Calculated properties

CsTaWO6 [Ima2] by HSE -> computed energy band gap 4.54 eV; vs measured: CsTaWO6 (defect pyrochlore, Fd-3m): optical gap 3.8 eV (powder, undoped)
Sr3CrN4 [No. 61] by HSE -> computed energy band gap 2.56 eV
LiHfGe [No. 139] by r²SCAN -> volume 17.3 A^3/atom
TiAu3 [No. 59] by r²SCAN -> bulk modulus K 160 GPa
HfTi3C4 [R-3m] by r²SCAN -> volume 10.7 A^3/atom
gurimite (Ba3V2O8) by HSE -> frequency of the most intense IR-active phonon with the HSE06 hybrid functional 803 cm-1, integrated molar absorption coefficient of the strongest IR line at the HSE06 level 4782 km/mol per formula unit, volume-normalized sum of all IR mode intensities calculated with HSE06 45.69 km/mol per Å³, strongest IR line intensity normalized to the sum of all IR intensities, calculated with HSE06 51 %, ω_max(Γ) in HSE06 without LO-TO splitting 899 cm-1
HfPt4 [I4/m] by r²SCAN -> ρ 19.80 g/cm3, formation energy with respect to competing phases 151 meV per atom, cohesive energy (E_coh) 6.61 eV/atom, N(EF) 0.95 per eV per atom
ScZr2Sb [No. 131] by r²SCAN+rVV10 -> modulus of elasticity in shear 42 GPa, Young modulus 111 GPa
Cd3BeSe4 [No. 121] by r²SCAN -> volume 25.3 A^3/atom
NbNi [No. 166] by r²SCAN+rVV10 -> modulus of elasticity in shear 99 GPa, Young modulus 257 GPa; vs measured: NbNi (amorphous): Young's modulus 129.4 GPa
K3Zn2HF6 [No. 139] by r²SCAN -> ρ 3.53 g/cm3, formation energy with respect to competing phases 28 meV per atom, cohesive energy (E_coh) 3.58 eV/atom
Ga4SnSb2Te [No. 82] by the study of doping limits (r²SCAN, against HSE06's band edges) -> p-type Fermi-level pinning energy above the valence-band maximum 0.11 eV, depth of the n-type pinning level below the bottom of the conduction band 0.37 eV
Mn2CoAl2B2 [Cmmm] by r²SCAN -> net spin moment 0.00 μB per atom
Ti3Si4 [No. 63] by GGA-PBEsol -> formation energy from the elements -0.67 eV/atom
Zn8HfTi7F48 [No. 148], (01-12) face by r²SCAN -> surface energy σ 0.35 J/m^2
HgSb2 [P-3m1], interstitial N by r²SCAN+rVV10 -> E_bind (single N interstitial) -1.90 eV, volume change on inserting one N atom 15.3 Å³, change in total magnetic moment of the cell on adding one N atom 0.00 μB
Sr6CaSn(BO3)6 [No. 148], (11-20) face by G0W0 from r²SCAN, with the vacuum from r²SCAN (remark: about 1.4 eV more on a face of like energy) -> electron affinity χ at the G_0W_0 level -0.89 eV, IP (G0W0, most stable surface) 6.19 eV
Nb2Ru [No. 164] by r²SCAN -> net spin moment 0.00 μB per atom
ScZr2N2 [No. 71], (103) face by r²SCAN (remark: on (103), nearest to Zr) -> energy of dissociatively adsorbed NH3 with adjacent fragments, using the r²SCAN functional -2.34 eV
Mg3Hg2Se5 [I-4m2], compare: mixture by RPBE -> volume calculated with the RPBE functional 29.44 A^3/atom, RPBE enthalpy of formation ΔHf at 0 K -0.748 eV/atom
RhB12S11O54 [P1] by r²SCAN+rVV10 (remark: the magnetic order is undecided) -> maximum magnetic moment on an individual atom 0.30 μB, μ0M 0.01 T, energy of the lowest non-ferromagnetic order relative to the ferromagnetic state 0.0 meV per magnetic atom
Cs3Ca2I2Cl5 [I4/mmm], (001) surface by r²SCAN -> E_vac − E_VBM 6.39 eV
ZrNi4In [F-43m] by GGA-PBEsol -> ρ 9.19 g/cm3, formation energy with respect to competing phases -18 meV per atom, N(EF) 0.92 per eV per atom
Ca4Ta6O19 [No. 197], titanium-for-tantalum substitution by the study of a defect (r²SCAN, against HSE06's band edges) -> defect formation energy for a midgap Fermi level, minimized over the allowed atomic chemical potentials 0.31 eV